DFT results

| Compound | Space group | System | Functional | Remark | Result |
|---|---|---|---|---|---|
| Y substituting for Mo adjacent to V_S in free-standing monolayer 2H-MoS₂ | - | - | rev-vdW-DF2 | its spin or shape changed in this method; such values missed their lab check | trap level Et − Ev (-/0) 0.74 eV; trap depth Ec − Et (-/0) 0.99 eV; (0/-1) charge transition level relative to the vacuum level -5.42 eV; trap level Et − Ev (2-/-) 1.79 eV; trap depth Ec − Et (2-/-) -0.06 eV; (-1/-2) charge transition level relative to the vacuum level -4.37 eV |
| hydroxylated MgO(111), with 13.1 bridging OH per nm² | - | reaction O-H* + MgCp2 → O-Mg(C5H5)* + CpH (first ligand exchange), 0.91 nm² cell | rev-vdW-DF2//r²SCAN+rVV10 | r2SCAN+rVV10 missed its lab check on barriers; a higher saddle may lie on the way; crowded by its periodic images | energy barrier measured from the adsorbed state 0.82 eV; transition-state energy relative to the separated reactants -0.62 eV; Ea,rev (from adsorbed products) 0.55 eV; overall energy barrier including desorption (largest rise from any state to a later one) 0.82 eV |
| Ca/Zr co-substituted wurtzite AlN with cation-site fractions of 12.5% Ca and 12.5% Zr | - | stress-free, one quasi-random Al36Ca6Zr6N48 cell | HSE06 on r²SCAN+rVV10 geometries | this method missed its lab check | theoretical band gap (counting any defect levels) 2.60 eV |
| rhombohedral IGZO | R3m, rhombohedral | As_Zn, with the pure elements as reservoirs | rev-vdW-DF2 with HSE06 band edges | an unsure finite-size correction; not checked against measurements | defect formation energy at mid-gap -0.40 eV; lowest-formation-energy charge state at midgap 3 e |
| C₂H₆ on fully dehydroxylated α-quartz SiO₂(0001), closed by siloxane bridges | - | coverage 0.70 per nm², intact | r²SCAN+rVV10 | not checked against measurements | adsorbate binding energy Eb (more negative = stronger binding) -0.18 eV |
| thermal ALD of Ir on Ir(111) using sequential pulses of CpIr(CO)2, O₂ and CH₃OH | - | doses: 10 Pa for 2 s then 100 Pa for 10 s then 100 Pa for 10 s, with 5 s purges | a mean-field microkinetic model on optB88-vdW//rev-vdW-DF2 (worse than guessing on published processes) | this model missed its lab check; the precursor already loosens a ligand as it lands; the model has no sink for the precursor's carbon, so any that stays limits growth; etching; that may be false, as this functional puts deposition too far uphill; the outcome rests on a by-product's vapour pressure, which is very unsure; etching may be this functional's error | net Ir gain per ALD cycle at a substrate temperature of 400 °C -2.1 atoms/nm² |
| the gas-phase reaction SeH(NMe2) → SeH + NMe2 | - | - | ωB97M-V//PBE0-D3(BJ) | not checked against measurements | bond dissociation energy at 298 K (as an enthalpy) 197.1 kJ/mol; ΔG (298 K, 1 bar) 148 kJ/mol; ΔG (500 K, 1 bar) 115 kJ/mol; ΔG (700 K, 1 bar) 83 kJ/mol |
| gallium monoarsenide | - | Moᵢ, charge 0, atom: Ga with 4 As at 2.41 to 2.50 Å and 1 Mo at 2.56 Å, 2.6 Å from the defect | PBEsol ΔSCF on r²SCAN geometries | such values missed their lab check, which had only other elements; one k-point can split like atoms by about 0.3 eV | Ga 2p binding energy shift with respect to the pristine bulk -0.17 eV |
| gaseous CH3CHF | - | name: 1-fluoroethyl radical | ωB97M-V//ωB97X-D3(BJ) | - | C 2p component of the MO emptied upon vertical ionization 72 %; F 2p component of the MO emptied upon vertical ionization 12 %; H 1s component of the MO emptied upon vertical ionization 10 %; root-mean-square radius of the orbital emptied on vertical ionisation 1.3 Å |
| bare Cu(111) | - | reaction Hf(OiPr)4 → Hf(OiPr)3* + OiPr* (Hf(OiPr)4 = tetraisopropoxohafnium) at a full inhibitor layer of butanethiol (bound by BuSH → C4H9S* + ½ H2; 6.1 per nm²), 1.48 nm² cell, gas at 10 Pa | transition-state theory on rev-vdW-DF2//r²SCAN+rVV10 | not checked against measurements; a structure isn't fully relaxed; a surface atom is drawn up, over an unknown barrier; from a constrained structure, not a true saddle; its electronic state is in doubt; with estimated vibrations | log10(k/s⁻¹) from the adsorbed state at 250 °C -28.0 |
| amorphous In-Ga-Zn oxide (In:Ga:Zn = 2:1:2) | - | O atom (neighbours Zn at 2.01 Å (which has 4 O), Zn at 2.03 Å (4 O), In at 2.14 Å (5 O), In at 2.31 Å (4 O); 2.43 Å from the defect) at an O vacancy (charge 0; the missing O was bonded to 3 In and 1 Ga; nearest metals Ga at 1.6 Å, In at 1.9 Å, In at 2.4 Å, In at 2.4 Å and Ga at 3.5 Å) | LAK with a full core hole on r²SCAN geometries | such values missed their lab check; a learned potential made the glass | O K-edge absorption onset shift relative to the same atom without the defect 0.00 eV; change in oxygen K-edge X-ray absorption centroid energy from that of the same atom without the defect -0.21 eV |
| H adatom layer on NiAl(110) terminated by both Al and Ni atoms | - | 0.94 nm² cell | RPBE//rev-vdW-DF2 | not checked against measurements; the surface itself rearranges | average formation energy per adsorbed species at 21.3 per square nanometre, relative to H₂ in the gas phase 0.14 eV; average formation energy per adsorbed species at 23.4 per square nanometre, relative to H₂ in the gas phase 0.19 eV |